Computed values

| Compound | Symmetry | System | Method | Remark | E$_f$ [eV] |
|---|---|---|---|---|---|
| rutile MgF$_2$ | P4$_2$/mnm | neutral missing F atom (v$_\text{F}$), fluorine-rich, 24 atoms/cell | SevenNet-0 (machine-learned potential) | - | 5.14 |
| Hf$_2$SSe$_2$Te | P3m1 | neutral Hf self-interstitial (Hf$_\text{i}$), biaxial ε$_∥$ = +1.2%, (0001) plane in the ordered lattice's basis, cell size 24 atoms, μ$_i$ at pure-element values | LAK | doubtful: it includes the strain energy of another functional's geometry | -0.03 |